Calculations on fcc Cu symmetric tilt Σ5 (310)/[001] GB with Br solute (energetically preferred site, 0.81 nm² of boundary area per solute atom) with r2SCAN meta-GGA yield a solute-to-nearest-Cu distance for the Br solute of 2.33 Å, a net Bader charge of the Br solute of -0.48 e and a Voronoi volume V$_V$ of solute Br of 14.7 Å3.